{"compound": "cyclo[CCCHCHCH]* → CCHCHCHC* on Rh(100)", "method": "harmonic transition-state theory on optB88-vdW//rev-vdW-DF2", "remark": "the same calculation in rev-vdW-DF2 missed its lab check on barriers", "log10 of the forward rate coefficient in s⁻¹ at 200 °C": 5.7, "log10 of the forward rate coefficient in s⁻¹ at 300 °C": 7.2, "log10 of the forward rate coefficient in s⁻¹ at 400 °C": 8.2, "log10 of the reverse rate coefficient in s⁻¹ at 300 °C": 0.8}
{"compound": "the reaction Ti(C2H5)CpCl2* → TiCpCl2* + C2H5* on Al-terminated γ-TiAl(110)", "method": "rev-vdW-DF2", "remark": "this method missed its lab check; the program warned about an electronic state", "E_a from the adsorbed reactant [eV]": 0.72}
{"compound": "alpha-cristobalite SiO2 (101) surface carrying 4.9 × 10¹⁴ single silanols/cm²", "system": "band of the C-C stretch of CH3 bonded to C (mixed with the skeletal bend at C bonded to three C and Hf; 2 modes per cell) at the reacting site after the step O-H* + Hf(MeCp)2Me(OMe) → O-Hf(MeCp)2Me* + MeOH, 1.6 nm² per periodic cell", "method": "PBEsol", "remark": "not checked against measurements; the product may have lower forms; rough, from few k-points", "IR intensity per cell summed over both in-plane directions [km/mol]": 16}
{"compound": "gaseous Mo(iPr-guan)(NtBu)2Cl", "system": "from the C2/c crystal, 4 f.u. per primitive cell, hypothetical, assumed isostructural with the W analogue", "method": "rev-vdW-DF2", "molecular dipole moment [D]": 5.35, "average Mo–Cl bond length [angstrom]": 2.384, "average Mo–N bond length [angstrom]": 1.965}
{"compound": "HfSi2", "space_group": "#63", "system": "isolated [001] wire in vacuum, 0.92 nm in diameter,, wire stoichiometry Hf5Si10, 15 atoms in the 1D unit cell", "method": "RPBE on rescaled r2SCAN geometries", "remark": "partly reconstructed from the ideal cut", "largest atomic moment, m_max [μ_B]": 0.27, "minimum local magnetic moment (negative if antiparallel to the largest) [μ_B]": -0.01, "sum of local magnetic moments per 15-atom cell [μ_B]": 0.43}
{"compound": "isolated slab of 6 cation layers cut parallel to the (100) plane of β-Ga2O3 (space group C2/m)", "system": "indexed on a 12.2 × 3.0 × 5.8 Å cell, 2×1 cell, bare, 2 Mg for Ga and 1 O vacancy per 35 Å² cell, dopants in the middle layers", "method": "r2SCAN+rVV10", "remark": "not checked against measurements", "average bond-vector change from doping in the 1-from-surface cation layer, both-face mean [angstrom]": 0.01, "average bond-vector change from doping in the 2-from-surface cation layer, both-face mean [angstrom]": 0.04, "average bond-vector change from doping in the 3-from-surface cation layer, both-face mean [angstrom]": 0.38}
{"compound": "dangling bond on an As atom back-bonded to one As, one Ga and one In, near the interface between Al2O3 and In0.5Ga0.5As(001) terminated by As", "system": "1.3 Å into the In0.5Ga0.5As from interface 1, the upper As-terminated (001) face of In0.5Ga0.5As against Al2O3, total charge 0, reaction: As• + NH3 → As-NH2 + H", "method": "r2SCAN+rVV10", "remark": "one path at one site in one model; the released atom ends up bonded, not free; an end point may not be fully relaxed; may include a change elsewhere in the stack; more than one step, with one saddle converged; the path dips below its end; not checked against measurements", "reverse energy barrier [eV]": 0.60}
{"compound": "reaction Hf(MeCp)2(CH3)* → Hf(MeCp)2* + CH3* on Hf/N-terminated HfN(100)", "method": "harmonic transition-state theory on optB88-vdW//rev-vdW-DF2", "remark": "the same calculation in rev-vdW-DF2 missed its lab check on barriers", "log10 of the forward rate coefficient in s⁻¹ at 200 °C": 7.9, "log10 of the forward rate coefficient in s⁻¹ at 300 °C": 8.8, "log10 of the forward rate coefficient in s⁻¹ at 400 °C": 9.5, "log10 of the reverse rate constant in s⁻¹ at 300 °C, per site at unit coverages": 5.7}
{"compound": "α-Al2O3", "system": "Ru_i, charge +1, spin 1/2, about Ci symmetry, nucleus: Ru with 6 O at 2.08 to 2.23 Å and 2 Al at 2.23 to 2.24 Å, part of the defect and with the most spin", "method": "DD-PBE0 on HSE06 geometries", "remark": "not checked against measurements; the sign means little, as η is near 1", "C_Q(¹⁰¹Ru) [MHz]": -120}
{"compound": "the reaction Cu(hfac)2(g) + 4 H2O(g) → Cu(s) + Hhfac(g) + 3 CO2(g) + C2H2(g) + 6 HF(g)", "system": "Hhfac: hexafluoroacetylacetone (enol), hfac: hexafluoroacetylacetonate", "method": "r2SCAN+rVV10//rev-vdW-DF2", "remark": "this method missed its lab check, putting depositions too far uphill", "ΔE_rxn (electronic) [eV]": 0.53, "Δ_rG at 200 °C, p_i = 1 bar for every gas [eV]": -4.18, "Δ_rG at 300 °C, p_i = 1 bar for every gas [eV]": -5.08, "Δ_rG at 400 °C, p_i = 1 bar for every gas [eV]": -5.98}
{"compound": "amorphous In-Ga-Zn oxide (In:Ga:Zn = 1:1:4)", "system": "Zn atom (bonded to 4 O at 1.96 to 2.00 Å), defect-free, quenched sample 6", "method": "r2SCAN with semicore states", "remark": "such values missed their lab check; a learned potential made the glass", "electric quadrupole interaction constant C_Q(⁶⁷Zn) [MHz]": -20.2}
{"compound": "amorphous Al2O3 between W(110) electrodes with 6.2 more O per nm²", "system": "W atom (bonded to 1 O at 2.03 Å, 8 W at 2.58 to 3.26 Å and 1 Al at 3.22 Å; 2.1 Å from the defect's centre; in the electrode's outer plane) at an O vacancy (1.4 Å outside the electrode's outer plane) in a stack", "method": "LAK ΔSCF on r2SCAN geometries", "remark": "atoms' shifts narrowly missed their lab check; one small model of the interface; the stack has a lower, rebuilt form", "XPS binding-energy shift of W 4f from the same atom's defect-free value [eV]": -0.35}